{"formula": "(100)-oriented ordered Hf₀.₅Zr₀.₅O₂ surface", "sg": "No. 119", "case": "slab thickness = 8.0 Å", "xc": "MACE-MPA-0 (machine-learned potential)", "surface energy γ [J m⁻²]": 0.84}
{"formula": "(100)-oriented W₄Re surface", "sg": "No. 12", "case": "slab thickness = 12.9 Å", "xc": "PET-MAD-S 1.6 (machine-learned potential)", "surface energy γ [J m⁻²]": 3.83}
{"formula": "(110)-oriented TiGeSi surface", "sg": "No. 22", "case": "slab thickness = 8.5 Å", "xc": "LDA", "remark": "doubtful: it includes the strain energy of another functional's geometry", "surface energy γ [J m⁻²]": 2.18}
{"formula": "(100)-oriented CrCS surface", "sg": "No. 31", "case": "slab thickness = 4.3 Å", "xc": "LDA", "remark": "doubtful: the cell's symmetry or starting geometry may have kept it from a lower structure", "surface energy γ [J m⁻²]": 1.35}